Compound  Symmetry  Case  expt.  Method  Remark  Calculated min. direct gap [eV]
(010)-oriented double perovskite calcium magnesium tungstate surface  -  8.3 Å film  -  GAM  -  2.229
(100)-oriented tetragonal InGaWO6 surface  P-421m  7.0 Å film  -  HSE06 hybrid DFT  doubtful: the cells may differ in a second way, such as a distortion that only some of them made, so their differences needn't come from the stated change  4.065
(110)-oriented chalcopyrite-ordered Ga2AsSb surface  -  4.2 Å film  bulk GaAs0.5Sb0.5 (alloy, F-43m): band gap 0.81 eV  GW (G0W0@r²SCAN)  -  2.919
GeS2  Fdd2  -  -  HSE06 hybrid DFT  doubtful: it relaxed to a cell whose proportions differ from the given one's by over 8%  3.606
rhombohedral Rb3K2AgSb2  R-3m  -  -  MS-B86bl  -  1.509
(11-20)-oriented trigonal LiLuSTe surface  P3m1  6.1 Å film  -  AM05  -  1.765
tetragonal Hf2Pt2AlSb  I-42d  -  -  vdW-DF-cx  -  0.998
(010)-oriented monoclinic CsZnInP2 surface  C2/m  6.2 Å film  -  HISS  -  0.748
(100)-oriented tetragonal Cu2InAlS4 surface  I-42m  5.4 Å film  -  DFT (PBEsol)  -  1.339
(001)-oriented monoclinic SrIn2I4 surface  C2/m  16.4 Å film  -  r2SCAN meta-GGA  -  2.908
tetragonal MgGa2SiN4  I-42m  -  -  PBEsol+D3(BJ)  -  3.130
trigonal KIrS2  P-3m1  -  -  DFT (PBEsol)  -  1.361
Sr3CoC3N3  P63/m  -  -  N12-SX  -  2.048
(11-20)-oriented trigonal HgZn2Te3 surface  P3m1  4.4 Å film  -  HSE06@PBE  -  2.629
CsLiTeCl6  P312  (11-20) surface, 6.6 Å film  -  HSE06 hybrid DFT  -  2.694
Rb2NbO3F  I4mm  (100) surface, 6.0 Å film  -  HSE06 hybrid DFT  -  3.206